r2SCAN+rVV10 gives a full inhibitor layer of imidazole (bound by imidazole → imidazole*) on a-SiO2 slab with 4.1 surface OH per nm² (1.45 nm² cell, 4.8 molecules per nm²) (remark: one patch of a glass that a learned potential made; some protons have moved; the slab has a lower form; this layer may not form) a mean net Bader charge of the largest adsorbed fragment per molecule of 0.14 e and a shift in the slab cell's dipole moment on inhibitor coverage, relative to the uninhibited surface (positive end towards vacuum counted as positive) of 0.62 e Å.